Simulation summary

Calculations on CaZnW$_2$O$_8$ in P2 with DFT-LDA yield a harmonic average of the effective mass of holes over crystal directions of 2.518 m₀. Calculations on melilite-type Ba$_2$MnGe$_2$O$_7$ with PBE+U yield a volume per atom of 17 Å³/atom. Calculations on BiNbO4 in Cmmm with GGA-PBEsol yield a CBM effective mass of 0.53 m₀. With GGA-PBEsol, we obtain for TiVO$_4$ in I-4m2 (+2.4% uniaxial strain along [001]) a magnetic moment of 0.2 Bohr magnetons per atom.